Computed values

## amorphous Si$_3$N$_4$ film surface with NH$_2$ and NH site densities of 4.3 and 4.3 nm⁻², respectively, reaction N-H* + ZrCp(NMe2)3 → N-Zr(NMe2)3* + CpH (ZrCp(NMe2)3 = (cyclopentadienyl)tris(dimethylamido)zirconium), 1.16 nm² surface unit cell
r²SCAN+rVV10 results
remark: one patch of a glass that a learned potential made; the slab has a lower form
Bader charge of the reacting Zr atom at the transition state: 2.42 e

## β-ZrF4(100), ligand transfer F* + AlCl(CH3)2 → Cl* + AlF(CH3)2, which hands Cl to a top Zr atom (originally bonded to 6 F; already with 1 Cl in place of as many F), 1.54 nm² cell
r²SCAN+rVV10 results
Bader charge of the reacting Zr atom at the transition state: 2.76 e
Bader charge of the reacting F atom at the transition state: -0.83 e
Bader charge of the reacting Al atom at the transition state: 2.40 e
Bader charge of the reacting Cl atom at the transition state: -0.64 e